Calculated properties

Q: What does PBEsol+SOC give for a Hf_Mg center in wurtzite MgTe (space group #186) (substitution level 1/18) (remark: doubtful: the moment doesn't fit the electron count, so bands are partly filled on this k-mesh)?
A: The net magnetic moment of the simulation cell (spin only) is 1.879 μ_B, the maximum local spin moment is 0.968 μ_B and the largest single-atom μ_orb (magnitude) is 0.314 μ_B.